Calculated properties

[DFT-r2SCAN] intermetallic PtCu3Au4 (C2/m, no. 12): bare plasma frequency ω_pl = 6.46 eV, square root of the mean-square Fermi velocity = 9.05 ×10⁵ m/s, electrical resistivity times electron MFP = 11.1 ×10⁻¹⁶ Ω m², lowest plasma frequency ω_p = 5.88 eV, highest plasma frequency ω_p in any direction = 6.74 eV, product of resistivity and electron mean free path along the most favourable axis = 10.0 ×10⁻¹⁶ Ω m²
[DFT-r2SCAN] strontium iridium silicide (Sr3Ir4Si4) (I-43m, no. 217): bare plasma frequency ω_pl = 2.19 eV, square root of the mean-square Fermi velocity = 2.67 ×10⁵ m/s, electrical resistivity times electron MFP = 32.6 ×10⁻¹⁶ Ω m²
[DFT-r2SCAN] strontium rhodium antimonide (Sr5Rh2Sb) (I4/mcm, no. 140): bare plasma frequency ω_pl = 1.67 eV, square root of the mean-square Fermi velocity = 2.72 ×10⁵ m/s, electrical resistivity times electron MFP = 55.2 ×10⁻¹⁶ Ω m², lowest plasma frequency ω_p = 1.61 eV, highest plasma frequency ω_p in any direction = 1.77 eV, product of resistivity and electron mean free path along the most favourable axis = 50.8 ×10⁻¹⁶ Ω m²
[DFT-r2SCAN] intermetallic RuRhSn4 (I4/mcm, no. 140): bare plasma frequency ω_pl = 4.27 eV, square root of the mean-square Fermi velocity = 5.63 ×10⁵ m/s, electrical resistivity times electron MFP = 16.4 ×10⁻¹⁶ Ω m², lowest plasma frequency ω_p = 3.41 eV, highest plasma frequency ω_p in any direction = 4.65 eV, product of resistivity and electron mean free path along the most favourable axis = 14.1 ×10⁻¹⁶ Ω m²
[DFT-r2SCAN] intermetallic LaPd2Au3 (P6/mmm, no. 191): bare plasma frequency ω_pl = 3.41 eV, square root of the mean-square Fermi velocity = 6.23 ×10⁵ m/s, electrical resistivity times electron MFP = 28.3 ×10⁻¹⁶ Ω m², lowest plasma frequency ω_p = 3.31 eV, highest plasma frequency ω_p in any direction = 3.61 eV, product of resistivity and electron mean free path along the most favourable axis = 25.6 ×10⁻¹⁶ Ω m²
[DFT-r2SCAN] ordered TaW1.5Mo0.5 (Cmmm, no. 65): bare plasma frequency ω_pl = 6.82 eV, square root of the mean-square Fermi velocity = 8.47 ×10⁵ m/s, electrical resistivity times electron MFP = 9.62 ×10⁻¹⁶ Ω m², lowest plasma frequency ω_p = 6.48 eV, highest plasma frequency ω_p in any direction = 7.13 eV, product of resistivity and electron mean free path along the most favourable axis = 8.79 ×10⁻¹⁶ Ω m²
[DFT-r2SCAN] intermetallic Ti3TaIr12 (P4/mmm, no. 123): bare plasma frequency ω_pl = 5.28 eV, square root of the mean-square Fermi velocity = 5.30 ×10⁵ m/s, electrical resistivity times electron MFP = 10.0 ×10⁻¹⁶ Ω m², lowest plasma frequency ω_p = 4.89 eV, highest plasma frequency ω_p in any direction = 5.46 eV, product of resistivity and electron mean free path along the most favourable axis = 9.30 ×10⁻¹⁶ Ω m²
[DFT-r2SCAN] intermetallic ScMg3Cu8 (P3m1, no. 156): bare plasma frequency ω_pl = 4.71 eV, square root of the mean-square Fermi velocity = 4.83 ×10⁵ m/s, electrical resistivity times electron MFP = 12.3 ×10⁻¹⁶ Ω m², lowest plasma frequency ω_p = 3.66 eV, highest plasma frequency ω_p in any direction = 5.16 eV, product of resistivity and electron mean free path along the most favourable axis = 10.3 ×10⁻¹⁶ Ω m²
[DFT-r2SCAN] platinum gallium silicide (Pt4GaSi3) (Pm, no. 6): bare plasma frequency ω_pl = 4.48 eV, square root of the mean-square Fermi velocity = 7.60 ×10⁵ m/s, electrical resistivity times electron MFP = 19.4 ×10⁻¹⁶ Ω m², lowest plasma frequency ω_p = 3.94 eV, highest plasma frequency ω_p in any direction = 5.05 eV, product of resistivity and electron mean free path along the most favourable axis = 16.4 ×10⁻¹⁶ Ω m²
[r2SCAN+rVV10] silver lead iridium chloride (Ag2PbIrCl8) (P2/m, no. 10): bare plasma frequency ω_pl = 1.17 eV, square root of the mean-square Fermi velocity = 1.57 ×10⁵ m/s, electrical resistivity times electron MFP = 60.4 ×10⁻¹⁶ Ω m², lowest plasma frequency ω_p = 0.82 eV, highest plasma frequency ω_p in any direction = 1.36 eV, product of resistivity and electron mean free path along the most favourable axis = 44.6 ×10⁻¹⁶ Ω m²
[DFT-r2SCAN] intermetallic Zr3Co2Au3 (P-62m, no. 189): bare plasma frequency ω_pl = 2.98 eV, square root of the mean-square Fermi velocity = 3.26 ×10⁵ m/s, electrical resistivity times electron MFP = 19.0 ×10⁻¹⁶ Ω m², lowest plasma frequency ω_p = 2.71 eV, highest plasma frequency ω_p in any direction = 3.46 eV, product of resistivity and electron mean free path along the most favourable axis = 16.3 ×10⁻¹⁶ Ω m²
[DFT-r2SCAN] intermetallic NbWZn4 (F-43m, no. 216): bare plasma frequency ω_pl = 3.65 eV, square root of the mean-square Fermi velocity = 4.34 ×10⁵ m/s, electrical resistivity times electron MFP = 17.4 ×10⁻¹⁶ Ω m²
[DFT-r2SCAN] intermetallic ScPdPtIn (F-43m, no. 216): bare plasma frequency ω_pl = 6.01 eV, square root of the mean-square Fermi velocity = 7.31 ×10⁵ m/s, electrical resistivity times electron MFP = 10.1 ×10⁻¹⁶ Ω m²
[DFT-r2SCAN] intermetallic Y2NiCu3 (Pmm2, no. 25): bare plasma frequency ω_pl = 4.81 eV, square root of the mean-square Fermi velocity = 4.93 ×10⁵ m/s, electrical resistivity times electron MFP = 11.4 ×10⁻¹⁶ Ω m², lowest plasma frequency ω_p = 4.10 eV, highest plasma frequency ω_p in any direction = 5.24 eV, product of resistivity and electron mean free path along the most favourable axis = 9.74 ×10⁻¹⁶ Ω m²
[r2SCAN+rVV10] La2RuSe (P4mm): bare plasma frequency ω_pl = 2.12 eV, square root of the mean-square Fermi velocity = 4.70 ×10⁵ m/s, electrical resistivity times electron MFP = 54.4 ×10⁻¹⁶ Ω m², lowest plasma frequency ω_p = 1.82 eV, highest plasma frequency ω_p in any direction = 2.26 eV, product of resistivity and electron mean free path along the most favourable axis = 50.8 ×10⁻¹⁶ Ω m²
[DFT-r2SCAN] intermetallic YZr2 (Cmcm, no. 63): bare plasma frequency ω_pl = 2.88 eV, square root of the mean-square Fermi velocity = 2.68 ×10⁵ m/s, electrical resistivity times electron MFP = 17.9 ×10⁻¹⁶ Ω m², lowest plasma frequency ω_p = 2.52 eV, highest plasma frequency ω_p in any direction = 3.15 eV, product of resistivity and electron mean free path along the most favourable axis = 15.2 ×10⁻¹⁶ Ω m²
[DFT-r2SCAN] Ca2GaSi (P21/m): bare plasma frequency ω_pl = 2.58 eV, square root of the mean-square Fermi velocity = 4.21 ×10⁵ m/s, electrical resistivity times electron MFP = 32.9 ×10⁻¹⁶ Ω m², lowest plasma frequency ω_p = 1.71 eV, highest plasma frequency ω_p in any direction = 3.12 eV, product of resistivity and electron mean free path along the most favourable axis = 24.7 ×10⁻¹⁶ Ω m²
[DFT-r2SCAN] LaRhPtSb2 (P4/nmm): bare plasma frequency ω_pl = 3.11 eV, square root of the mean-square Fermi velocity = 4.70 ×10⁵ m/s, electrical resistivity times electron MFP = 27.1 ×10⁻¹⁶ Ω m², lowest plasma frequency ω_p = 2.53 eV, highest plasma frequency ω_p in any direction = 3.37 eV, product of resistivity and electron mean free path along the most favourable axis = 22.8 ×10⁻¹⁶ Ω m²
[DFT-r2SCAN] intermetallic La8CuAg2 (C2/m, no. 12): bare plasma frequency ω_pl = 2.36 eV, square root of the mean-square Fermi velocity = 2.71 ×10⁵ m/s, electrical resistivity times electron MFP = 25.6 ×10⁻¹⁶ Ω m², lowest plasma frequency ω_p = 2.15 eV, highest plasma frequency ω_p in any direction = 2.65 eV, product of resistivity and electron mean free path along the most favourable axis = 21.3 ×10⁻¹⁶ Ω m²
[DFT-r2SCAN] intermetallic Y2AuGa (Amm2, no. 38): bare plasma frequency ω_pl = 3.51 eV, square root of the mean-square Fermi velocity = 4.41 ×10⁵ m/s, electrical resistivity times electron MFP = 18.5 ×10⁻¹⁶ Ω m², lowest plasma frequency ω_p = 1.86 eV, highest plasma frequency ω_p in any direction = 5.29 eV, product of resistivity and electron mean free path along the most favourable axis = 8.81 ×10⁻¹⁶ Ω m²
[DFT-r2SCAN] intermetallic Ru2VGa (P4/mmm, no. 123): bare plasma frequency ω_pl = 4.08 eV, square root of the mean-square Fermi velocity = 4.21 ×10⁵ m/s, electrical resistivity times electron MFP = 14.9 ×10⁻¹⁶ Ω m², lowest plasma frequency ω_p = 2.53 eV, highest plasma frequency ω_p in any direction = 4.66 eV, product of resistivity and electron mean free path along the most favourable axis = 11.7 ×10⁻¹⁶ Ω m²
[DFT-r2SCAN] Sc5Cu4Ag (P4/mmm): bare plasma frequency ω_pl = 4.98 eV, square root of the mean-square Fermi velocity = 5.11 ×10⁵ m/s, electrical resistivity times electron MFP = 10.6 ×10⁻¹⁶ Ω m², lowest plasma frequency ω_p = 4.62 eV, highest plasma frequency ω_p in any direction = 5.14 eV, product of resistivity and electron mean free path along the most favourable axis = 9.63 ×10⁻¹⁶ Ω m²
[DFT-r2SCAN] cerium nickel arsenide (CeNi2As2) (P4/nmm, no. 129): bare plasma frequency ω_pl = 2.58 eV, square root of the mean-square Fermi velocity = 2.60 ×10⁵ m/s, electrical resistivity times electron MFP = 21.4 ×10⁻¹⁶ Ω m², lowest plasma frequency ω_p = 1.97 eV, highest plasma frequency ω_p in any direction = 2.83 eV, product of resistivity and electron mean free path along the most favourable axis = 17.3 ×10⁻¹⁶ Ω m²
[DFT-r2SCAN] intermetallic Ba2Pd2Cu15 (R-3m, no. 166): bare plasma frequency ω_pl = 3.82 eV, square root of the mean-square Fermi velocity = 5.17 ×10⁵ m/s, electrical resistivity times electron MFP = 18.8 ×10⁻¹⁶ Ω m², lowest plasma frequency ω_p = 3.56 eV, highest plasma frequency ω_p in any direction = 4.29 eV, product of resistivity and electron mean free path along the most favourable axis = 15.4 ×10⁻¹⁶ Ω m²